First-principles data

According to PET-OMAD-S+D3(BJ) (machine-learned potential), the (100) surface of Mg2Sn3O8 (C2/m) (9.9 Å film) has an E$_{surf}$ of 0.86 J m⁻².

At the DFT (PBE) level, the (001) surface of rutile SnO$_{2}$ (8.1 Å film) shows an E$_{surf}$ of 1.84 J m⁻².

At the PBE+D3(BJ) level, the (010) surface of CaF$_{2}$ (Pnma) (5.5 Å film) (remark: doubtful: it includes the strain energy of another functional's geometry) shows an E$_{surf}$ of 0.72 J m⁻². In experiments on CaF2 (fluorite, Fm-3m), the surface energy is 0.45 J/m² (controlled cleavage).

At the DFT (PBE) level, the (10-10) surface of Re2N (P63/mmc) (7.4 Å film) shows an E$_{surf}$ of 1.97 J m⁻².

According to optB88-vdW, the (11-20) surface of GaAl$_{4}$As$_{4}$Sb (R3m) (8.3 Å film) (remark: doubtful: it includes the strain energy of another functional's geometry) has an E$_{surf}$ of 0.77 J m⁻².

According to PET-OMAD-S (machine-learned potential), the (110) surface of Li$_{9}$Al$_{4}$ (P-1) (8.7 Å film) has an E$_{surf}$ of 0.94 J m⁻².

At the DFT (PBEsol) level, the (111) surface of bcc Fe (Im-3m) (7.2 Å film) shows an E$_{surf}$ of 3.20 J m⁻². Experimentally, Fe (Im-3m) has a mean surface energy of 1.95 J/m² (in ultra high vacuum or helium).

According to BLYP, the (110) surface of Pb6S5Se (P2/m) (11.1 Å film) (remark: doubtful: it includes the strain energy of another functional's geometry) has an E$_{surf}$ of 0.35 J m⁻².

According to DFT (PBE), the (001) surface of InAs (Pa-3) (7.5 Å film) (remark: doubtful: the cells may differ in a second way, such as a distortion that only some of them made, so their differences needn't come from the stated change) has an E$_{surf}$ of 0.19 J m⁻². As measured, InAs (F-43m) has a surface energy of 0.43 J/m² (single crystal, (110) face, indentation).

According to DFT (PBE), the (101) surface of Ta$_{2}$Si (I4/mcm) (3.9 Å film) (remark: doubtful: it includes the strain energy of another functional's geometry) has an E$_{surf}$ of 2.49 J m⁻².

At the PET-MAD-S 1.6 (machine-learned potential) level, the (100) surface of NbW (Cmmm) (9.6 Å film) shows an E$_{surf}$ of 3.31 J m⁻².

At the PW91 level, the (100) surface of In2BAs3 (Imm2) (5.9 Å film) shows an E$_{surf}$ of 0.46 J m⁻².